{"formula": "ordered SrPb2Te1.5Se1.5", "sg": "C2/m, no. 12", "xc": "DFT (r2SCAN)", "energy of mixing from SrPb2Te3 and SrPb2Se3 in the Immm structure [meV/atom]": 18.36}